Computed values

wolframite-type MnMoO4; r²SCAN; longest Mo–X distance (X = first-shell neighbor): 2.175 Å
MoP2 in Cmc21, 3 GPa; r²SCAN; longest Mo–X distance (X = first-shell neighbor): 2.492 Å; volumetric strain: -1.596 %
TaMoRuCo4Rh in Amm2, ε_[100] = -3%, uniaxial; r²SCAN; longest Mo–X distance (X = first-shell neighbor): 2.733 Å; average Poisson strain: 0.835 %
NbWMoSe6 in Cm, under biaxial strain of -2% in the (010) plane; r2SCAN+D3(BJ); longest Mo–X distance (X = first-shell neighbor): 2.531 Å; strain component in the direction normal to (010): 0.735 %
MoIrCo5Al in Amm2, -0.5% biaxial strain in the (100) plane; r²SCAN; longest Mo–X distance (X = first-shell neighbor): 2.658 Å; strain component in the direction normal to (100): 0.340 %
V2MoO8 in Cmm2, ε_[100] = +0.75%, uniaxial; r²SCAN; longest Mo–X distance (X = first-shell neighbor): 1.901 Å; average Poisson strain: -0.315 %
TiMo2S6 in Cm, under biaxial strain of -1% in the (100) plane; r2SCAN+D3(BJ); longest Mo–X distance (X = first-shell neighbor): 2.437 Å; strain component in the direction normal to (100): 0.855 %
Mo2S3 in P21/m, under biaxial strain of +2.25% in the (001) plane; r²SCAN; longest Mo–X distance (X = first-shell neighbor): 2.881 Å; strain component in the direction normal to (001): -1.653 %
Ta2WMo6 in C2/m, ε_[001] = +1%, uniaxial; r²SCAN; longest Mo–X distance (X = first-shell neighbor): 2.789 Å; average Poisson strain: -0.298 %
ordered W0.75Mo0.25Ge0.5Si1.5 in Pm, ε_[010] = +1%, uniaxial; r²SCAN; longest Mo–X distance (X = first-shell neighbor): 2.675 Å; average Poisson strain: -0.125 %
Mo2As3 in C2/m, under biaxial strain of +0.8% in the (001) plane; r²SCAN; longest Mo–X distance (X = first-shell neighbor): 3.300 Å; strain component in the direction normal to (001): -0.381 %
V6Cr2Mo3In in Immm, 6 GPa; r²SCAN; longest Mo–X distance (X = first-shell neighbor): 3.029 Å; volumetric strain: -2.647 %
TiMo3Se5Te3 in Cm, under biaxial strain of +0.75% in the (100) plane; r2SCAN+D3(BJ); longest Mo–X distance (X = first-shell neighbor): 2.787 Å; strain component in the direction normal to (100): -0.403 %
Ta2MoGe2Si4 in C2, 6 GPa; r²SCAN; longest Mo–X distance (X = first-shell neighbor): 2.824 Å; volumetric strain: -2.951 %
NbWMo in C2/m, 8 GPa; r²SCAN; longest Mo–X distance (X = first-shell neighbor): 2.758 Å; volumetric strain: -2.913 %